Simulation summary

Formula, Symmetry, Case, Theory, Remark, Migration energy E_m along [001] excluding zero-point energy [eV], Diffusion barrier along [001] with r2SCAN zero-point correction [eV]
Ti5Si3, P63/mcm, H_{i} diffusion, PBEsol on rescaled r2SCAN geometries, not checked against measurements, 0.39, 0.44